## Sr₂Au₄Ga₃Al [#115]
DFT-r2SCAN results
number of electrons in occupied 3p states per Al atom: 2.4
mean energy of the filled aluminum 3p states measured from the Fermi level: -3.06 eV

## La₄GaSe₃ [#221]
r2SCAN+rVV10 results
number of electrons in occupied 4p states per Ga atom: 2.1
mean energy of the filled gallium 4p states measured from the Fermi level: -0.99 eV
number of electrons in occupied 4p states per Se atom: 4.5
mean energy of the filled selenium 4p states measured from the Fermi level: -4.17 eV

## orthorhombic FeB₄
DFT-r2SCAN results
number of electrons in occupied 3d states per Fe atom: 6.8
mean energy of the filled iron 3d states measured from the Fermi level: -3.36 eV
number of electrons in occupied 2p states per B atom: 2.4
mean energy of the filled boron 2p states measured from the Fermi level: -6.63 eV

## KCe(CO₃)₂ [#15]
r2SCAN+U results
number of electrons in occupied 2p states per C atom: 1.4
normalized first moment of the occupied C 2p projected density of states about the VBM: -7.92 eV
number of electrons in occupied 2p states per O atom: 4.7
normalized first moment of the occupied O 2p projected density of states about the VBM: -5.07 eV